First-principles data

Calculations on perovskite BaTiO3 with 1 Zn for Ti and 2 Nb for Ti in 8 formula units (lowest arrangement found, stress-free, space group Cm, pseudocubic axes a ≤ b ≤ c) with PBEsol on r²SCAN+rVV10 geometries (remark: not checked against measurements) yield an average a-axis dynamical effective charge of niobium of 7.83 e, a mean Nb BEC along b of 6.91 e, an average Born effective charge of Nb along the c axis of 6.91 e, an average a-axis dynamical effective charge of titanium of 6.06 e, a mean Ti BEC along b of 5.99 e and an average Born effective charge of Ti along the c axis of 5.99 e.